[SCAN+rVV10] Hf4LiCu (Cmmm) (remark: doubtful: it includes the strain energy of another functional's geometry): E_form = 0.0 eV/atom
[DFT-PBEsol] HgAg2GeS2Te2 (Fmm2): E_form = -0.1 eV/atom
[hybrid DFT (HSE06)] InZnMo4C2 (P-6m2): E_form = 0.0 eV/atom
[DFT-PBEsol] Tl2Mg6N (Fm-3m): E_form = -0.3 eV/atom